DFT results

* amorphous HfO2 with 6.7 OH per nm², reaction Hf(NMe2)4 → HfC8H24N4(H)* (in which the surface's O-H bond parts, with what it took from the surface in brackets; Hf(NMe2)4 = tetrakis(dimethylamido)hafnium) at a full inhibitor layer of trichloro(propyl)silane (bound by Si(nPr)Cl3 + H* → SiC3H7Cl2* + HCl; 2.5 per nm²), 1.19 nm² cell, gas at 10 Pa: transition-state theory on HSE06-D3(BJ)//r²SCAN+rVV10 (remark: not checked against measurements; one patch of a glass that a learned potential made; the product can fall back, so it assumes a further step that takes 1 s; with estimated vibrations) log10 of the net turnover frequency in s⁻¹ at 150 °C, neglecting competing reactions -16.0, log10 of the net turnover frequency in s⁻¹ at 250 °C, neglecting competing reactions -16.9, log10 of the net turnover frequency in s⁻¹ at 350 °C, neglecting competing reactions -17.5
* NH2/NH-terminated amorphous Si3N4 (4.3 NH2/nm², 4.3 NH/nm²), reaction [C2F3O2]* + MoCl5 → Cl* + [C2F3O2]MoCl4 at a full inhibitor layer of CF3COOH (bound by CF3COOH + NH2* → C2O2F3* + NH3; 3.4 per nm²), 1.16 nm² cell, gas at 10 Pa: transition-state theory on r²SCAN+rVV10 (remark: not checked against measurements; its edge-sharing tetrahedra may be unusually reactive; one patch of a glass that a learned potential made; the slab has a lower form; with estimated vibrations) log10 of the net turnover frequency in s⁻¹ at 250 °C, neglecting competing reactions -15.9, log10 of the net turnover frequency in s⁻¹ at 400 °C, neglecting competing reactions -12.8, log10 of the net turnover frequency in s⁻¹ at 550 °C, neglecting competing reactions -10.8
* bare (0001) face of ruthenium, reaction SiH3(NiPr2) → SiH2(NiPr2)* + H* (SiH3(NiPr2) = (diisopropylamino)silane) at a full inhibitor layer of (dimethylamino)trimethylsilane (bound by SiMe3(NMe2) → SiC5H14N* + ½ H2; 1.9 per nm²), 1.57 nm² cell, gas at 10 Pa: transition-state theory on r²SCAN+rVV10 (remark: not checked against measurements; other bonds change too; the inhibitors move aside, over an unknown barrier; with estimated vibrations) log10 of the net turnover frequency in s⁻¹ at 150 °C, neglecting competing reactions 4.3, log10 of the net turnover frequency in s⁻¹ at 250 °C, neglecting competing reactions 4.3, log10 of the net turnover frequency in s⁻¹ at 350 °C, neglecting competing reactions 4.3
* bare Mo(110), reaction MoO2Cl2 → MoOCl2* + O* at a full inhibitor layer of CF3COOH (bound by CF3COOH → C2OF3* + O* + ½ H2; 3.9 per nm²), 1.54 nm² cell, gas at 10 Pa: transition-state theory on optB88-vdW//r²SCAN+rVV10 (remark: not checked against measurements; its electronic state is in doubt; the product can fall back, so it assumes a further step that takes 1 s; with estimated vibrations) log10 of the net turnover frequency in s⁻¹ at 250 °C, neglecting competing reactions -2.3, log10 of the net turnover frequency in s⁻¹ at 400 °C, neglecting competing reactions -4.5, log10 of the net turnover frequency in s⁻¹ at 550 °C, neglecting competing reactions -6.3
* amorphous SiO2 with 4.1 OH per nm², reaction O-[C5H15N2Si]* + HfCl4 → O-HfCl3* + [C5H15N2Si]Cl at a full inhibitor layer of tris(dimethylamino)(methyl)silane (bound by SiMe(NMe2)3 + H* → SiC5H15N2* + C2H7N; 1.4 per nm²), less one molecule per cell,, 1.45 nm² cell, gas at 10 Pa: transition-state theory on HSE06-D3(BJ)//r²SCAN+rVV10 (remark: not checked against measurements; one patch of a glass that a learned potential made; the slab has a lower form; with estimated vibrations) log10 of the net turnover frequency in s⁻¹ at 150 °C, neglecting competing reactions -10.2, log10 of the net turnover frequency in s⁻¹ at 250 °C, neglecting competing reactions -5.8, log10 of the net turnover frequency in s⁻¹ at 350 °C, neglecting competing reactions -4.2
* bare W(110), reaction Hf(NMe2)4 → C8H23HfN4* + H* (by C-H scission; Hf(NMe2)4 = tetrakis(dimethylamido)hafnium) at a full inhibitor layer of acetylacetone (enol) (bound by Hacac → C5H7O2* + ½ H2; 2.7 per nm²), less one molecule per cell,, 1.48 nm² cell, gas at 10 Pa: transition-state theory on r²SCAN+rVV10 (remark: not checked against measurements; assumes that the H is carried off; with estimated vibrations) log10 of the net turnover frequency in s⁻¹ at 150 °C, neglecting competing reactions 0.7, log10 of the net turnover frequency in s⁻¹ at 250 °C, neglecting competing reactions -0.7, log10 of the net turnover frequency in s⁻¹ at 350 °C, neglecting competing reactions -1.7
* hydroxylated monoclinic ZrO2(-111), with 4.5 bridging OH per nm², reaction O-H* + MoO2Cl2 → O-MoO2Cl* + HCl at a full inhibitor layer of bis(dimethylamino)dimethylsilane (bound by SiMe2(NMe2)2 + H* → SiC4H12N* + C2H7N; 2.3 per nm²), 1.33 nm² cell, gas at 10 Pa: transition-state theory on HSE06-D3(BJ)//r²SCAN+rVV10 (remark: not checked against measurements; an unconfirmed saddle; other bonds change too; the reference layer relaxed to a lower form; with estimated vibrations) log10 of the net turnover frequency in s⁻¹ at 250 °C, neglecting competing reactions -14.5, log10 of the net turnover frequency in s⁻¹ at 400 °C, neglecting competing reactions -11.6, log10 of the net turnover frequency in s⁻¹ at 550 °C, neglecting competing reactions -9.7
* amorphous Al2O3 with 7.2 OH per nm², reaction O-[C3H9Si]* + GaMe3 → O-GaMe2* + [C3H9Si]Me (GaMe3 = trimethylgallium) at a full inhibitor layer of (dimethylamino)trimethylsilane (bound by SiMe3(NMe2) + H* → SiC3H9* + C2H7N; 2.7 per nm²), 1.11 nm² cell, gas at 10 Pa: transition-state theory on optB88-vdW//r²SCAN+rVV10 (remark: not checked against measurements; one patch of a glass that a learned potential made; the slab has a lower form; with estimated vibrations) log10 of the net turnover frequency in s⁻¹ at 150 °C, neglecting competing reactions -16.9, log10 of the net turnover frequency in s⁻¹ at 250 °C, neglecting competing reactions -14.1, log10 of the net turnover frequency in s⁻¹ at 350 °C, neglecting competing reactions -12.1
* clean TiN (100) facet, reaction C5H7O2* + H2 → Hacac + H* at a full inhibitor layer of acetylacetone (enol) (bound by Hacac → C5H7O2* + ½ H2; 3.4 per nm²), 1.78 nm² cell, gas at 10 Pa: transition-state theory on rev-vdW-DF2//r²SCAN+rVV10 (remark: r2SCAN+rVV10 missed its lab check on layers' densities and losses) log10 of the net turnover frequency in s⁻¹ at 150 °C, neglecting competing reactions -13.9, log10 of the net turnover frequency in s⁻¹ at 250 °C, neglecting competing reactions -10.2, log10 of the net turnover frequency in s⁻¹ at 350 °C, neglecting competing reactions -8.2, log10 of the net turnover frequency in s⁻¹ at 450 °C, neglecting competing reactions -6.8
* bare (111) face of copper, reaction Hf(NMe2)4 → Hf(NMe2)3* + NMe2* (Hf(NMe2)4 = tetrakis(dimethylamido)hafnium) at a full inhibitor layer of pyridine (bound by pyridine → C5H4N* + ½ H2; 4.7 per nm²), 1.48 nm² cell, gas at 10 Pa: transition-state theory on r²SCAN+rVV10 (remark: not checked against measurements; from a constrained structure, not a true saddle; the final products' energy is unknown; the inhibitors move aside, over an unknown barrier; with estimated vibrations) log10 of the net turnover frequency in s⁻¹ at 150 °C, neglecting competing reactions -49.7, log10 of the net turnover frequency in s⁻¹ at 250 °C, neglecting competing reactions -41.2, log10 of the net turnover frequency in s⁻¹ at 350 °C, neglecting competing reactions -35.4